Calculated properties

Q: What does MS1 give for a neutral Se-on-Te antisite defect (Se_{Te}) in CsRbTeSe (space group P3m1) (supercell size: 36 atoms, reference: pure elements) (remark: doubtful: it includes the strain energy of another functional's geometry)?
A: The energy of formation is -0.3 eV.

Q: What does PBEsol+D3(BJ) give for Cd-site Ag (Ag_{Cd}) (site 2 of 2) in magnesium cadmium selenide (MgCdSe₂) (space group Cm) (substituted fraction x = 1/8) (remark: doubtful: the moment doesn't fit the electron count, so bands are partly filled on this k-mesh)?
A: The computed widest DOS gap near the Fermi level EF is 1.150 eV and the computed highest occupied to lowest unoccupied eigenvalue gap is 0.000 eV.

Task: estimate the r²SCAN result for a neutral Ta monovacancy (V_{Ta}) in titanium tantalum tungsten nitride (Ti₂TaW₂N₅) (space group P3m1) (40-atom supercell).
Answer: DOS near EF (about ±0.4 eV) 0.405 states/eV per atom

Task: estimate the HSE06 result for BaBiSbB₂O₇ (space group R3).
Answer: theoretical density 5.871 g cm⁻³, average nearest-neighbor distance ⟨dNN⟩ 1.668 Å, unit-cell parameter a 5.110 Å, c-axis lattice parameter 22.58 Å, mean bond length at the Sb site for 3-fold coordination 1.955 Å and mean bond length at the Bi site for 3-fold coordination 2.062 Å

Task: estimate the r²SCAN result for the (010) surface of magnesium palladium fluoride (MgPdF₄) (space group Cmmm) (13.3 Å thick film).
Answer: DOS near EF (about ±0.2 eV) 0.477 states/eV per atom

Task: estimate the HSE06 result for Nb-site Lu (Lu_{Nb}) in CuAu-type NbIr (substituted fraction x = 1/16) (remark: doubtful).
Answer: substitution energy E_sub 0.3 eV

Task: estimate the PBEsol result for Mo-site Co (Co_{Mo}) (site 2 of 2) in α-NiMoO₄ (substituted fraction x = 1/4).
Answer: total spin moment per cell 10.94 μB and maximum local spin moment 2.102 μB

Task: estimate the HSE06 result for Ba₁₂Al₂Zn intermetallic (space group I4/m).
Answer: computed electronic band gap 0.0 eV